Simulation summary

crystal & case & method & remark & result \\
\hline
reaction Si2* → 2 Si* on Si-terminated TaSi2(10-12) & - & rev-vdW-DF2 & the saddle has no imaginary mode on a rigid slab; the surface itself rearranges & Si···Si distance in the TS, breaking bond 3.78 Å; net Bader charge of the adsorbate at the transition state -0.26 e; ZPE(TS) − ZPE(reactant state) -0.02 eV \\
the reaction SiH3SiH2* → SiH3* + SiH2* on Co/Si-terminated CoSi(100) precovered with 12.8 Si per nm² & 1.17 nm² cell & rev-vdW-DF2 & - & Si···Si distance in the TS, breaking bond 2.60 Å; magnitude of the TS imaginary frequency with the slab atoms held fixed 124 cm⁻¹; net Bader charge of the adsorbate at the transition state -0.08 e; ZPE(TS) − ZPE(reactant state) -0.02 eV \\